DFT results

- β-Si3N4(0001) with 6.0 F and 6.0 NH per nm², surface N atom (bonded to H and Si, and to O of the adsorbate; 1.2 Å below the adsorbate-free surface's top heavy atom) beside adsorbed atomic O, coverage 0.67 per nm²: r2SCAN ΔSCF on r2SCAN+rVV10 geometries (remark: its lab check passed, but had no case like this; a bond of the surface opens) core-level N 1s binding energy (from the vacuum level of the adsorbate-free surface, calibrated to one measured line) 404.97 eV, core-level N 1s binding-energy shift (relative to the substrate's own line) 2.26 eV, initial-state part of the N 1s shift (relative to the substrate's own line) 1.84 eV, final-state (screening) part of the N 1s shift (relative to the substrate's own line) 0.42 eV
- unmodified silver (111), ordered monolayer of the sulfonic acid C8H18O3S (R-SO3H → RSO3* + ½ H2, R = octyl), molecules packed at 3.47 per nm², 1 to a cell: r2SCAN+rVV10 on rev-vdW-DF2 geometries (remark: not checked against measurements) reaction energy per molecule (from the uncoated surface and the gas, negative if favourable) -1.63 eV, work function of the uncoated surface 4.56 eV
- AlN, pair made of a Zr dopant on an Al site and a Zr dopant on an Al site, charge -2, atom: N with 2 Al at 1.78 Å and 2 Zr at 2.10 to 2.26 Å, 2.1 Å from the defect: HSE06 ΔSCF on r2SCAN geometries (remark: such values missed their lab check) core-level N 1s binding-energy shift (relative to the perfect crystal) -2.35 eV
- hydroxylated m-HfO₂(1̄11) with terminal and bridging OH coverages of 2.3 and 2.3 nm⁻², O atom (in C4H13N2OSn; bonded to H and Sn, and to Hf of the surface) of the adsorbed product of the step O-Sn(NMe2)3* + H2O → O-Sn(NMe2)2(OH)* + HNMe2 (earlier: Sn(NMe2)4 binds at O-H and loses NMe2 as HNMe2), at a coverage of 0.76/nm²: r2SCAN on r2SCAN+rVV10 geometries (remark: the product may have lower forms) Bader charge of O (ground state) -1.31 e, Bader charge of O (with the core hole, counting its charge) -0.85 e, adsorbate's gain of Bader electrons with the core hole (which overstates the charge transfer) 0.23
- unmodified rhodium (111), ordered monolayer of the thiol C11H24S (R-SH → RS* + ½ H2, R = undecyl), molecules packed at 4.6 per nm², 2 to a cell: BEEF-vdW on rev-vdW-DF2 geometries (remark: this kind of calculation missed its lab check; such changes were mostly too negative) change in work function on coating -1.54 eV
- (100) HfF₄ surface, ligand transfer F* + SnCl4 → Cl* + SnFCl3, which hands Cl to a top Hf atom (originally bonded to 6 F), 1.52 nm² surface cell: ωB97M-V//r2SCAN+rVV10 (remark: r2SCAN+rVV10 missed its lab check on barriers; a higher saddle may lie on the way) activation barrier (from the adsorbed state) 0.45 eV, transition-state energy (relative to the separated reactants) -0.35 eV, reverse barrier (from the adsorbed products) 0.09 eV, overall barrier (largest rise from any state to a later one, desorption included) 1.37 eV
- cubic ZnS, interstitial H, total magnetization (μB): 1 for q = 0, 0 for q = -1: HSE06 + one-dimensional multiphonon theory (remark: one charge is never the lowest (negative U); from an extrapolated curve; other routes probably dominate; such values missed their lab check badly, and real capture can be far faster) direct multiphonon capture cross-section at 300 K (hole capture at charge -1) 6e-19 cm², direct multiphonon capture cross-section at 150 K (hole capture at charge -1) 2.6e-20 cm², direct multiphonon capture cross-section at 450 K (hole capture at charge -1) 5.4e-18 cm², direct multiphonon capture coefficient at 300 K (hole capture at charge -1) 6.9e-12 cm³/s, activation energy of the capture cross-section near 300 K (hole capture at charge -1) 0.14 eV
- amorphous indium gallium zinc oxide with an atomic ratio of In:Ga:Zn = 2:3:1, O atom (bonded to 4 In; 2.75 Å from the defect) at an O vacancy holding one H (charge +1; as H on metal; the missing O was bonded to 1 In and 2 Ga; nearest metals Ga at 1.6 Å, In at 2.5 Å, Ga at 2.8 Å, Ga at 2.8 Å and In at 3.2 Å): DFT-r2SCAN (remark: such values missed their lab check; a learned potential made the glass; includes a lasting rearrangement of the glass) quadrupole coupling C_Q of ¹⁷O 1.37 MHz, field-gradient asymmetry η 0.73